Calculated properties

| compound | method | remark | exchange rate per path with a surface atom at 25 °C [s⁻¹] | exchange rate per path with a surface atom at 100 °C [s⁻¹] | exchange rate per path with a surface atom at 250 °C [s⁻¹] | exchange rate per path with a surface atom at 400 °C [s⁻¹] |
|---|---|---|---|---|---|---|
| a single V adatom on Ir(100) | transition-state theory on PBEsol with r2SCAN+rVV10's prefactor | the same calculation in r2SCAN+rVV10 missed its lab check on barriers; the prefactor is assumed, and may be tenfold off | 7.2e-11 | 2.9e-06 | 0.50 | 410 |